{"compound": "Mn3Fe", "space_group": "P1", "method": "r²SCAN", "average volume per atom [Å^3/atom]": 13.5}
{"compound": "Ba5Sb2O2", "space_group": "Cc", "method": "r²SCAN", "average volume per atom [Å^3/atom]": 35.4}
{"compound": "Ag3NSeO3", "space_group": "R3c", "system": "point defect H_i", "method": "r2SCAN, against HSE06's band edges", "H⁺ interstitial formation energy at the valence band edge [eV]": -0.44}
{"compound": "(021) orthorhombic TaNi3 surface", "system": "spin polarisation off", "method": "r²SCAN", "E_vac − EF [eV]": 4.75}
{"compound": "Ga3SiCN3", "space_group": "Pm", "method": "G0W0 from r2SCAN (with r2SCAN's spin-orbit coupling added)", "theoretical minimum direct band gap (G0W0+SOC) [eV]": 4.16, "theoretical difference between the direct and fundamental band gaps (G0W0+SOC) [eV]": 0.00}
{"compound": "CoNb4Te4", "space_group": "Pbam", "method": "r2SCAN+rVV10", "elastic shear modulus [GPa]": 18, "Young's modulus of elasticity [GPa]": 45}
{"compound": "(0001) La4Ir2Cl surface", "space_group": "R-3m", "method": "RPBE", "remark": "on (0001), next to Ir and La", "RPBE activation energy for N2* dissociation [eV]": 1.40, "dissociative adsorption barrier of gas-phase N2 (RPBE) [eV]": 1.21, "RPBE dissociative adsorption energy of N2 (adjacent fragments) [eV]": -0.64, "DFT-RPBE transition state energy for dissociative chemisorption of N2 [eV]": 1.212}
{"compound": "Li2ZnGeS4", "space_group": "Pc", "experimental value": "band gap = 3.49 eV (β, monoclinic)", "method": "DD-r2SCANH with spin-orbit coupling", "theoretical E_gap [eV]": 4.58}